Simulation summary

With HSE06 on r2SCAN geometries, we obtain for an extra Cu atom in amorphous GeSe (charge 0, mean over cells) (remark: not checked against measurements; a learned potential made the glass; charge or spin leaves the guest in some cells) a migration energy barrier to a distance of 10 Å, referenced to the lowest site of 0.77 eV.
Calculations on a (001)-oriented orthorhombic Pt1 Si1 surface (Pnma) (outer planes as cut: Pt/Pt/Si/Si at depths of 0.0/0.7/1.3/2.3 Å, axes: 5.7 × 3.6 × 6.0 Å) with r2SCAN+rVV10//rev-vdW-DF2 (remark: not checked against measurements) yield a surface formation energy (at mid-range chemical potentials) of 2.2 J/m2.
Calculations on a free-standing (110) film of 8 cation layers cut from polar orthorhombic (Pca21) ZrO2 (polar axis c, with 2 H2O taken up on each face per 37 Å² cell) with r2SCAN on r2SCAN+rVV10 geometries (remark: not checked against measurements) yield a formation energy relative to monoclinic P21/c bulk and gas-phase H2O at 0 K of 71.6 meV per cation and a total energy of the corresponding bulk phase relative to the bulk m-phase (P21/c) of 50.0 meV per cation.
With hybrid DFT (HSE06), we obtain for a hydrogen-on-selenium substitution (H_Se) in α-GeSe (Pnma) (atoms exchanged with reservoirs of the pure elements) (remark: not checked against measurements) a formation energy for EF in the middle of the band gap of 2.17 eV, a thermodynamically stable charge state at EF = E_VBM + Eg/2 of 1 e, a formation energy at the VBM for charge state +1 of 1.49 eV and a formation energy at the VBM for charge state -1 of 3.03 eV.
Calculations on a Zn atom (with a share of the trapped electrons; neighbours O at 1.88, 1.99 and 2.09 Å; nearest metal Zn at 2.49 Å; 1.83 Å from the defect) at an O vacancy (charge 0; the missing O was bonded to 1 Ga and 3 Zn; nearest metals Zn at 1.3 Å, Zn at 1.6 Å, Zn at 1.8 Å, Ga at 2.3 Å and Zn at 3.3 Å) in Ga-Zn-O in the amorphous phase (Ga:Zn at. ratio 1:5) with HSE06 on r2SCAN geometries (remark: such values missed their lab check; a learned potential made the glass) yield an electric quadrupole interaction constant C_Q(⁶⁷Zn) of -15.0 MHz and a quadrupolar asymmetry of 0.54.
Calculations on a Si dangling bond (backed by two Si and one O) near the interface of HfSiO4 on Si(001) (0.6 Å into the Si from interface 2, the lower (001) face of Si against HfSiO4, total charge +1, reaction: Si-H + H on an anion → bare Si + H2) with HISS (remark: one path at one site in one model; the reactants have a lower arrangement; the same calculation in HSE06 missed its lab check) yield an energy barrier from the initial state to the transition state of 0.85 eV and an energy of the final state relative to the initial state of 0.75 eV.
With r2SCAN + T-matrix and Boltzmann transport, we obtain for lithium in an interstitial position (Li_i) in Ga1 N1 (charge state +1, free-carrier scattering neglected, directionally averaged) (remark: this method missed its lab check on dopants that give free carriers; the defect's scattering is probably a little low) a threshold defect concentration (10% decrease in lattice thermal conductivity κ_lat, 300 K) of 1.5e+19 cm^-3 and a threshold defect concentration (50% decrease in lattice thermal conductivity κ_lat, 300 K) of 3.3e+20 cm^-3.
With HSE06 on r2SCAN geometries, we obtain for an O atom (bonded to 2 In, 1 Ga and 1 Zn; 3.18 Å from the defect) at an O vacancy (charge +2; the missing O was bonded to 1 In, 1 Ga and 1 Zn; nearest metals Zn at 2.3 Å, Zn at 2.8 Å, Ga at 3.0 Å, Ga at 3.0 Å and In at 3.2 Å) in amorphous InGaZnO4 (cooled at 3 K/ps) (remark: such values missed their lab check; a learned potential made the glass) a ¹⁷O quadrupole coupling C_Q (eQV_zz/h) of -2.47 MHz.
Calculations on wurtzite-type ZnO with magnesium substituted on 33.3% of the cation sites (cell relaxed to zero stress, single Zn32Mg16O48 SQS, lowest-energy polarization inversion path found with no imposed uniformity, 48 f.u.) with DFT-LDA (remark: not checked against measurements; its saddle is one of uniform reversal) yield a ferroelectric switching energy barrier of 56.3 meV per formula unit.
Calculations on the reaction HfCl4 → HfCl3* + Cl* at a full inhibitor layer of ethanethiol (bound by EtSH → C2H5S* + ½ H2; 6.1 per nm²) on bare W(110) surface (1.48 nm² supercell, gas pressure 10 Pa) with transition-state theory on optB88-vdW//r2SCAN+rVV10 (remark: not checked against measurements; a product has no bond to the surface, and might desorb; an unconfirmed saddle; other bonds change too; the inhibitors move aside, over an unknown barrier; the product can fall back, so it assumes a further step that takes 1 s; with estimated vibrations) yield a log₁₀ of the net reaction rate per surface site (s⁻¹) at 150 °C, side reactions ignored of -3.0, a log₁₀ of the net reaction rate per surface site (s⁻¹) at 250 °C, side reactions ignored of -5.1 and a log₁₀ of the net reaction rate per surface site (s⁻¹) at 350 °C, side reactions ignored of -6.5.
Calculations on AlCl adsorbed on the Mo (321) facet with rev-vdW-DF2 (remark: this method missed its lab check) yield an adsorption energy ΔE_ads (exothermic negative) of -3.62 eV and a formation energy w.r.t. Al(s) + HCl(g) + H2(g) of -3.23 eV.
With ωB97M-V//ωB97X-D3(BJ), we obtain for the gas-phase dissociation CF2=CFCH=CH2⁻ → C2F3 + C2H3⁻ (parent molecule: 1,1,2-trifluoro-1,3-butadiene) (remark: not checked against measurements) an E_diss at 0 K of 4.69 eV.